Simulation summary

We ran PBEsol on HSE06 geometries on the V_O-La_Zr associate in baddeleyite (zirconia) (q = +2, S = 1/2, 3-fold coordinated O site with a mean Zr–O distance of 2.09 Å, approximate C1 symmetry) and found that its N↑ − N↓ summed over all La atoms is 0.00 electrons, its N↑ − N↓ summed over all O atoms is 1.04 electrons and its N↑ − N↓ summed over all Zr atoms is -0.04 electrons.